Simulation summary

At the DFT-r2SCAN level, the Ta interstitial (Ta_{i}) in ordered Ga0.25Al0.75P (P-43m) (an ordered alloy) shows a Bader charge of the Ta atom (defect charge +3) of 1.15 e, a Bader charge of the Ta atom (defect charge +2) of 0.91 e, a Bader charge of the Ta atom (defect charge +1) of 0.78 e, a Bader charge of the Ta atom (defect charge 0) of 0.50 e and a Bader charge of the Ta atom (defect charge -1) of 0.25 e.